At the PET-MAD-S 1.6 (machine-learned potential) level, B2AsSb in R3m, no. 160 (ε_[1-100] = +3%, uniaxial) shows an average volume per atom of 16.2 A^3/atom. At the LDA level, GaAl2N2P in P3m1, no. 156 (ε_[11-20] = -1.5%, uniaxial) shows a near-Fermi-level density of states (DOS, window half-width ≈ 0.2 eV) of 0.095 states/eV per atom, a ΔE vs. the undeformed cell of 1.768 meV atom⁻¹ and a uniaxial tensile stress (negative in compression) of -2.705 GPa. According to r2SCAN, Pd3Cu2In in P-6m2, no. 187 has a c-axis resistivity–mean free path product of 19.60 10⁻¹⁶ Ω m². According to SevenNet-l3i5 (machine-learned potential), Mg3Ir2PtIn3 in P-62m, no. 189 (remark: without LO-TO splitting) has a top zone-centre optical mode of 302 cm⁻¹. At the PBEsol level, SnGe2SiO8 in Cmmm, no. 65 shows a theoretical lowest direct band-gap energy E_dir of 1.760 eV. At the WC level, GaAlN2 in P4/nmm (at 2.5 GPa) shows a theoretical lowest direct band-gap energy E_dir of 2.282 eV. According to MS2, cassiterite (stannic oxide) (+1.5% shear, axes [001] and [110]) has a ΔE vs. the undeformed cell of 0.818 meV atom⁻¹ and a τ_shear of 1.433 GPa. According to GAM, InGa3P3Sb in R3m has an average volume per atom of 24.7 A^3/atom.